r2SCAN predicts that Pd₇Al₃ (110) (#12) (15.4 Å thin film) has a surface energy σ of 1.76 J m⁻².
r2SCAN+SOC gives V₈W (100) (#139) (8.9 Å thin film) a surface energy σ of 2.73 J m⁻².
LDA predicts that YScN₂ (001) (#141) (13.9 Å thin film) has a surface energy σ of 1.33 J m⁻².
PET-OMat-S (machine-learned potential) gives NbO-type tungsten mononitride (110) (9.6 Å thin film) a surface energy σ of 2.94 J m⁻².